Calculated properties

Compound	Space group	Case	Method	Remark	Result
densified amorphous SiO2	-	one NO molecule, at one cell's bottleneck, in a ring of 8 Si and 8 O atoms, centred 2.05 Å from the nearest atom of the undisturbed glass, closest contact O to O 2.46 Å	r2SCAN+rVV10	not checked against measurements; the glass is a bond-switching model; the search can miss sites where the gas takes an electron or reacts	permeation barrier (highest point on the lowest-barrier path through the glass, relative to the free gas) 1.54 eV; percolation barrier for diffusion through the glass, measured from the deepest site 1.73 eV; zero-point energy correction to the permeation barrier 0.06 eV
monoclinic InGaZnO4	P2/m	Se substituting for O (Se_O), Ga and Zn ordered in rows, charge +1, spin 1/2, on the O site with 2 Ga and 2 Zn at a mean 2.03 Å, about Cs symmetry, nucleus: In with 6 O at 2.13 to 2.25 Å, 4.65 Å from the atom with the most spin, mean of 2 alike	PBEsol on HSE06 geometries	this charge is never the stable one; the isotropic part lacks core polarization	isotropic part of the ¹¹⁵In hyperfine interaction -15.2 MHz; axial hyperfine parameter b for indium-115 (with A∥ = a + 2b) 0.96 MHz